Crystal & Symmetry & System & Functional & Remark & Result \\
\hline
AlN & - & O–vacancy defect pair ($\mathrm{O_{N}}$–$\mathrm{Vac_{N}}$), charge -1, spin 1/2, about Cs symmetry, nucleus: Al with 4 N at 1.86 to 1.90 Å, 5.2 Å from the atom with the most spin, mean of 2 alike & r2SCAN on HSE06 geometries & the sign means little, as η is near 1 & ²⁷Al nuclear quadrupole coupling constant (NQCC) 2.33 MHz \\
θ-Al$_{2}$O$_{3}$ & C2/m & O vacancy defect ($\mathrm{Vac_{O}}$), charge +1, spin 1/2, on the O site with 3 Al at a mean 1.83 Å, about Cs symmetry, nucleus: Al with 3 O at 1.74 to 1.77 Å, with the most spin & DD-PBE0 on HSE06 geometries & this charge is never the stable one & ²⁷Al nuclear quadrupole coupling constant (NQCC) 10.7 MHz; atomic spin population (Voronoi partitioning) 0.427 electrons \\